DFT results

BaSr3Cd4In4 in Pm, #6
functional: PET-OMat-S (machine-learned potential)
minimum optical phonon frequency ω_min at the Γ point (imaginary modes negative): 41.04 cm⁻¹